Computed values

Compound & System & Functional & Remark & Magnetic moment of the Ru solute [Bohr magnetons] \\
\hline
ruthenium at a Σ7 (321)[$\bar{1}$11] symmetrical tilt grain boundary in face-centered cubic copper & sitting substitutionally on Cu positions, solute excess counted as 4.18 solute atoms per nm² & LDA & the functionals differ on the solute's moment & 0.00 \\